DFT results

| Compound | System | Functional | Remark | Result |
|---|---|---|---|---|
| a-GaZnO (Ga:Zn = 5:1) | Ga atom (bonded to 4 O; 3.08 Å from the defect) at an O vacancy (charge 0; the missing O was bonded to 2 Ga and 1 Zn; nearest metals Ga at 1.2 Å, Ga at 1.6 Å, Zn at 2.5 Å, Ga at 3.1 Å and Ga at 3.3 Å) | HSE06 on r²SCAN geometries | such values missed their lab check; a learned potential made the glass | nuclear quadrupole coupling constant C_Q of ⁷¹Ga -15.6 MHz |
| amorphous In-Ga-Zn oxide (In:Ga:Zn = 2:3:1) | Ga atom (bonded to 4 O; 3.15 Å from the defect) at an O vacancy (charge 0; the missing O was bonded to 3 In; nearest metals In at 1.4 Å, In at 2.1 Å, In at 2.2 Å, Ga at 3.1 Å and Zn at 3.3 Å) | HSE06 on r²SCAN geometries | such values missed their lab check; a learned potential made the glass | nuclear quadrupole coupling constant C_Q of ⁷¹Ga -15.3 MHz |
| a-InGaO (In:Ga = 1:5) | Ga atom (bonded to 5 O; 2.61 Å from the defect) at interstitial H (charge -1; as a hydroxyl; nearest metals Ga at 2.6 Å, Ga at 2.7 Å, Ga at 2.8 Å, Ga at 2.9 Å and Ga at 3.0 Å) | LAK on r²SCAN geometries | such values missed their lab check; a learned potential made the glass; metals trap two of the electrons, and in HSE06 such forms are almost never as stable as charge +1; includes a lasting rearrangement of the glass | nuclear quadrupole coupling constant C_Q of ⁷¹Ga 12.2 MHz |
| amorphous 1:3:6 indium-gallium-zinc oxide | Ga atom (bonded to 4 O at 1.83 to 1.93 Å), defect-free, quenched sample 7 | r²SCAN with semicore states | such values missed their lab check; a learned potential made the glass | nuclear quadrupole coupling constant C_Q of ⁷¹Ga 18.1 MHz |
| amorphous In-Ga-Zn oxide (In:Ga:Zn = 2:1:3) | Ga atom (bonded to 4 O; 2.63 Å from the defect) at interstitial H (charge -1; as a hydroxyl; nearest metals Ga at 2.3 Å, Zn at 2.6 Å, Ga at 2.6 Å, In at 2.8 Å and In at 2.8 Å) | LAK on r²SCAN geometries | such values missed their lab check; a learned potential made the glass; metals trap two of the electrons, and in HSE06 such forms are almost never as stable as charge +1; includes a lasting rearrangement of the glass | nuclear quadrupole coupling constant C_Q of ⁷¹Ga 9.4 MHz |
| glassy InGaZnO$_{4}$ | Ga atom (bonded to 6 O; 3.54 Å from the defect) at an O vacancy with one H 2.6 Å away (charge -1; as H on metal; the missing O was bonded to 1 In, 1 Ga and 1 Zn; the metals nearest to the vacant site are In at 1.5 Å, Ga at 1.6 Å, Ga at 2.6 Å, Ga at 3.5 Å and Ga at 3.6 Å) | LAK on r²SCAN geometries | such values missed their lab check; a learned potential made the glass; the structure isn't a minimum in HSE06; metals trap two of the electrons, and in HSE06 such forms are almost never as stable as charge +1 | nuclear quadrupole coupling constant C_Q of ⁷¹Ga 6.8 MHz |
| a-GaZnO (Ga:Zn = 1:2) | Ga atom (bonded to 4 O; 3.60 Å from the defect) (the higher in coupling of 2 such) at an O vacancy holding one H (charge +1; as H on metal; the missing O was bonded to 1 Ga and 3 Zn; nearest metals Ga at 1.8 Å, Zn at 2.3 Å, Zn at 2.4 Å, Zn at 2.5 Å and Zn at 3.6 Å) | LAK on r²SCAN geometries | such values missed their lab check; a learned potential made the glass | nuclear quadrupole coupling constant C_Q of ⁷¹Ga 18.0 MHz |
| a-InGaO (In:Ga = 1:2) | Ga atom (neighbours O at 1.80, 1.83 and 2.02 Å; H at 1.55 Å; nearest metal In at 2.99 Å; 1.55 Å from the defect) at an O vacancy holding two H (charge 0; as two H on metals; the missing O was bonded to 2 Ga; nearest metals Ga at 1.7 Å, Ga at 1.9 Å, Ga at 2.6 Å, In at 3.4 Å and In at 3.5 Å) | HSE06 on r²SCAN geometries | such values missed their lab check; a learned potential made the glass; includes a lasting rearrangement of the glass | nuclear quadrupole coupling constant C_Q of ⁷¹Ga 38.8 MHz; EFG asymmetry parameter η 0.59 |
| amorphous 1:4:1 indium-gallium-zinc oxide | Ga atom (bonded to 4 O at 1.78 to 1.93 Å), defect-free, quenched sample 5 | r²SCAN with semicore states | such values missed their lab check; a learned potential made the glass | nuclear quadrupole coupling constant C_Q of ⁷¹Ga -26.3 MHz |
| amorphous 1:2:1 indium-gallium-zinc oxide | Ga atom (bonded to 5 O at 1.85 to 2.10 Å), defect-free, quenched sample 7 | r²SCAN with semicore states | such values missed their lab check; a learned potential made the glass | nuclear quadrupole coupling constant C_Q of ⁷¹Ga -12.3 MHz |
| glassy Ga$_{2}$O$_{3}$ | Ga atom (bonded to 4 O; 3.50 Å from the defect) at interstitial H (charge -1; as a hydroxyl; nearest metals Ga at 2.4 Å, Ga at 2.4 Å, Ga at 2.9 Å, Ga at 3.3 Å and Ga at 3.4 Å) | LAK on r²SCAN geometries | such values missed their lab check; a learned potential made the glass; metals trap two of the electrons; includes a lasting rearrangement of the glass | nuclear quadrupole coupling constant C_Q of ⁷¹Ga -14.0 MHz |
| amorphous Ga-Zn oxide (Ga:Zn = 1:1) | Ga atom (bonded to 5 O at 1.90 to 2.05 Å), defect-free, quenched sample 4 | r²SCAN with semicore states | such values missed their lab check; a learned potential made the glass | nuclear quadrupole coupling constant C_Q of ⁷¹Ga 10.7 MHz |
| amorphous In-Ga oxide (In:Ga = 2:1) | Ga atom (bonded to 5 O at 1.83 to 2.19 Å), defect-free, quenched sample 7 | LAK on r²SCAN geometries | such values missed their lab check; a learned potential made the glass; the sign means little, as η is near 1 | nuclear quadrupole coupling constant C_Q of ⁷¹Ga 12.1 MHz |
| amorphous 1:3:2 indium-gallium-zinc oxide | Ga atom (bonded to 5 O; 2.30 Å from the defect) at an O vacancy holding two H (charge 0; as two H on metals; the missing O was bonded to 1 Ga and 3 Zn; nearest metals Zn at 1.7 Å, Zn at 2.0 Å, Ga at 2.3 Å, Zn at 2.9 Å and Ga at 3.2 Å) | r2SCAN meta-GGA | such values missed their lab check; a learned potential made the glass | nuclear quadrupole coupling constant C_Q of ⁷¹Ga 30.2 MHz; EFG asymmetry parameter η 0.29 |
| amorphous In-Ga oxide (In:Ga = 1:1) | Ga atom (bonded to 4 O; 3.96 Å from the defect) at an O vacancy (charge +2; the missing O was bonded to 1 In and 2 Ga; nearest metals Ga at 2.1 Å, In at 2.3 Å, Ga at 2.4 Å, Ga at 3.0 Å and In at 3.5 Å) | r2SCAN meta-GGA | such values missed their lab check; a learned potential made the glass | nuclear quadrupole coupling constant C_Q of ⁷¹Ga -16.9 MHz; EFG asymmetry parameter η 0.48 |
| amorphous In-Ga-Zn oxide (In:Ga:Zn = 3:1:2) | Ga atom (bonded to 4 O; 3.33 Å from the defect) at an O vacancy holding one H (charge -1; as H on metal; the missing O was bonded to 1 In, 1 Ga and 2 Zn; nearest metals Ga at 2.0 Å, Zn at 2.1 Å, Zn at 2.1 Å, In at 2.5 Å and Ga at 3.3 Å) | LAK on r²SCAN geometries | such values missed their lab check; a learned potential made the glass; it may ionize in a larger cell; metals trap two of the electrons, and in HSE06 such forms are almost never as stable as charge +1 | nuclear quadrupole coupling constant C_Q of ⁷¹Ga 8.5 MHz |
| amorphous In-Ga-Zn oxide (In:Ga:Zn = 3:2:1) | Ga atom (bonded to 4 O; 3.85 Å from the defect) at interstitial H (charge -1; as a hydroxyl; nearest metals Ga at 2.3 Å, Ga at 2.6 Å, Zn at 2.6 Å, Ga at 2.7 Å and In at 2.9 Å) | r2SCAN meta-GGA | such values missed their lab check; a learned potential made the glass; it may ionize in a larger cell; metals trap two of the electrons, and in HSE06 such forms are almost never as stable as charge +1 | nuclear quadrupole coupling constant C_Q of ⁷¹Ga 11.8 MHz; EFG asymmetry parameter η 0.67 |
| amorphous 2:1:2 indium-gallium-zinc oxide | Ga atom (bonded to 4 O; 3.34 Å from the defect) at an O vacancy holding one H (charge -1; as H on metal; the missing O was bonded to 3 In and 1 Ga; nearest metals Ga at 1.8 Å, In at 2.2 Å, In at 2.4 Å, In at 2.5 Å and Ga at 3.4 Å) | HSE06 on r²SCAN geometries | such values missed their lab check; a learned potential made the glass; it may ionize in a larger cell; metals trap two of the electrons, and in HSE06 such forms are almost never as stable as charge +1 | nuclear quadrupole coupling constant C_Q of ⁷¹Ga -19.0 MHz |
| a-GaZnO (Ga:Zn = 2:1) | Ga atom (bonded to 4 O; 3.31 Å from the defect) at interstitial H (charge -1; as H on metal; nearest metals Ga at 1.6 Å, Zn at 1.9 Å, Ga at 3.0 Å, Ga at 3.3 Å and Ga at 3.6 Å) | HSE06 on r²SCAN geometries | such values missed their lab check; a learned potential made the glass; usually not the lowest form at this charge; includes a lasting rearrangement of the glass | nuclear quadrupole coupling constant C_Q of ⁷¹Ga 21.0 MHz |
| amorphous Ga-Zn oxide (Ga:Zn = 1:5) | Ga atom (with a share of the trapped electrons; neighbours O at 1.83, 1.85 and 1.99 Å; nearest metal Ga at 2.42 Å; 1.27 Å from the defect) at an O vacancy (charge 0; the missing O was bonded to 2 Ga and 1 Zn; nearest metals Ga at 1.3 Å, Ga at 1.5 Å, Zn at 2.6 Å, Zn at 3.1 Å and Zn at 3.1 Å) | HSE06 on r²SCAN geometries | such values missed their lab check; a learned potential made the glass | nuclear quadrupole coupling constant C_Q of ⁷¹Ga 31.2 MHz; EFG asymmetry parameter η 0.62 |
| amorphous In-Ga-Zn oxide (In:Ga:Zn = 2:1:1) | Ga atom (with a share of the trapped electrons; neighbours O at 1.85, 1.89 and 2.00 Å; nearest metal Ga at 2.56 Å; 1.57 Å from the defect) at an O vacancy (charge 0; the missing O was bonded to 1 In, 2 Ga and 1 Zn; nearest metals Ga at 1.6 Å, Ga at 1.6 Å, In at 2.2 Å, Zn at 2.4 Å and In at 3.7 Å) | HSE06 on r²SCAN geometries | such values missed their lab check; a learned potential made the glass | nuclear quadrupole coupling constant C_Q of ⁷¹Ga -20.1 MHz; EFG asymmetry parameter η 0.86 |
| amorphous In-Ga-Zn oxide (In:Ga:Zn = 5:1:6) | Ga atom (bonded to 5 O; 3.69 Å from the defect) at an O vacancy (charge 0; the missing O was bonded to 2 In and 2 Zn; nearest metals In at 1.8 Å, In at 1.9 Å, Zn at 2.0 Å, Zn at 2.6 Å and Ga at 3.7 Å) | HSE06 on r²SCAN geometries | such values missed their lab check; a learned potential made the glass | nuclear quadrupole coupling constant C_Q of ⁷¹Ga -10.8 MHz |